At the r²SCAN+rVV10 level, As₇Bi₂₄PtS₄₈ (P1) (remark: the magnetic order is undecided) shows a magnetic moment per atom of 0.01 Bohr magnetons per atom. According to HSE06, ordered GaAs₀.₂₅P₀.₇₅ (P-43m) has a magnetic moment per atom of 0.00 Bohr magnetons per atom. According to r2SCAN, sodium dititanate (Na₂Ti₂O₅) (C2/m) has a magnetic moment per atom of 0.00 Bohr magnetons per atom. At the r²SCAN+rVV10 level, Ta3W2Mo4 (P-3m1) shows a magnetic moment per atom of 0.00 Bohr magnetons per atom. At the r2SCAN level, In₉Ir₄Nd₁₁ (Cmmm) (remark: 4f moments left out) shows a magnetic moment per atom of 0.00 Bohr magnetons per atom. At the r2SCAN level, Hg₃Pd₁₃ (I4/mmm) shows a magnetic moment per atom of 0.00 Bohr magnetons per atom. According to r²SCAN+rVV10, Ag₆F₁₂Hf (R-3) (remark: the magnetic order is undecided) has a magnetic moment per atom of 0.11 Bohr magnetons per atom. According to r²SCAN+rVV10, CuHg₂InS₄ (I-4) has a magnetic moment per atom of 0.00 Bohr magnetons per atom. According to r²SCAN+rVV10, ZnSiF6 (R-3) has a magnetic moment per atom of 0.00 Bohr magnetons per atom. At the r²SCAN+rVV10 level, Hg2Ge2As3P (C2) shows a magnetic moment per atom of 0.00 Bohr magnetons per atom. According to r2SCAN, CsO₈TbW₂ (C2/c) (remark: 4f moments left out) has a magnetic moment per atom of 0.00 Bohr magnetons per atom. According to r2SCAN, DyTl3 (Pm-3m) (remark: 4f moments left out) has a magnetic moment per atom of 0.00 Bohr magnetons per atom. At the r²SCAN+rVV10 level, Sc6SbS5 (C2/m) shows a magnetic moment per atom of 0.00 Bohr magnetons per atom. At the r2SCAN level, O₁₀Sr₄Zr₃ (Pbca) shows a magnetic moment per atom of 0.00 Bohr magnetons per atom. According to PBEsol, B₂Cr₃ (P4/mbm) has a magnetic moment per atom of 0.00 Bohr magnetons per atom. According to PBEsol, B₂Ir₅Mg₂Si (P4/mbm) has a magnetic moment per atom of 0.00 Bohr magnetons per atom. According to r2SCAN, TmNiSi2 (Cmcm) (remark: 4f moments left out) has a magnetic moment per atom of 0.00 Bohr magnetons per atom. According to r2SCAN, Be₄MoTa (P-3m1) has a magnetic moment per atom of 0.00 Bohr magnetons per atom. According to r²SCANh, Bi₇In₈O₂₄Pr (P1) (remark: 4f moments left out) has a magnetic moment per atom of 0.00 Bohr magnetons per atom. According to r²SCAN+U, Ca₃CdFe₁₂O₄₈Ti₁₆ (R3) (remark: the magnetic order is undecided) has a magnetic moment per atom of 0.60 Bohr magnetons per atom. According to r2SCAN, AuInNi (P6₃/mmc) has a magnetic moment per atom of 0.00 Bohr magnetons per atom. According to r²SCAN+rVV10, molybdenum sulfide selenide (MoSeS) (P-3m1) has a magnetic moment per atom of 0.00 Bohr magnetons per atom. At the r2SCAN level, Ge₁₅O₅₆RuSc₁₆ (R-3m) (remark: the magnetic order is undecided) shows a magnetic moment per atom of 0.02 Bohr magnetons per atom. At the r²SCAN+rVV10 level, Ga₁₅Ge₄PdSb₈Te₄ (Cm) shows a magnetic moment per atom of 0.00 Bohr magnetons per atom.